DFT results

With r2SCAN+rVV10, we obtain for tetragonal Sr(PF6)2 (P-4m2) a depth of the self-trapped hole's level of 5.58 eV and a hole self-trapping energy of 1.95 eV.

With PBE, we obtain for the (0 0 1) surface of AuCd-type MoIr a work function of 5.00 eV.

With r2SCAN, we obtain for orthorhombic CsCaHfF7 (Imma) a volume of 17.4 Å³ per atom.

With r2SCAN+rVV10, we obtain for orthorhombic SrSnS3 (Pnma) a density of 4.45 g/cm³, an energy above competing phases of -23 meV/atom and a cohesive energy of 4.27 eV/atom.

With r2SCAN, we obtain for the (1 1 0) surface of tetragonal Mg4PdPt4 (I4/mmm) a work function of 4.15 eV.

Calculations on the (11-1) surface of InSbO4 (P2/c) with r2SCAN+rVV10 yield an ionization potential of 7.53 eV.

Calculations on La2Be2SiO7 (P21) with r2SCAN yield a volume of 12.0 Å³ per atom.

With Golden-rule ionisation rates on PBE orbitals with energies corrected to HSE06, we obtain for a 20 µm thick 2H-BP layer with a doping concentration of 2 × 10¹⁵ cm⁻³ a holes' ionisation threshold of 4.07 eV.

Calculations on the (0001) surface of trigonal BiTeI (P3m1) with r2SCAN+rVV10 yield a surface energy of 0.13 J/m².

Calculations on orthorhombic BaCaSiS4 (Pnma) with r2SCAN+U, at the ground state's structure yield an estimated depth of Eu²⁺'s 5d level below the conduction band of 0.77 eV.

Calculations on PrWN3 (R3c) with r2SCAN yield a volume of 12.8 Å³ per atom.

With r2SCAN+rVV10, we obtain for cubic MgPo (F-43m) a volume of 36.4 Å³ per atom.

Calculations on the (111) surface of rock-salt BaTe (Fm-3m) with r2SCAN+rVV10 yield an ionisation energy by the slab's functional of 2.63 eV and an electron affinity by the slab's functional of 0.72 eV. Experimentally, BaTe (cubic, Fm-3m) has an ionisation energy of 4.8 eV (298 K, photoelectric threshold) and an electron affinity of 1.43 eV (298 K).

With Quantum ESPRESSO (PBE, charged gate), we obtain for CH3|Ge4|CH3 with 5.5×10¹² holes per cm² a Stark shift of the gap of -28 meV and a gate voltage of 0.613 V.

Calculations on tetragonal BaCuN (P42/mmc) with r2SCAN yield a density of 6.10 g/cm³, an energy above competing phases of 99 meV/atom, a cohesive energy of 3.96 eV/atom and a states at Fermi level of 0.15 per eV per atom.

Calculations on tetragonal SrRhGa (I4/mmm) with r2SCAN+rVV10 yield a volume of 23.0 Å³ per atom.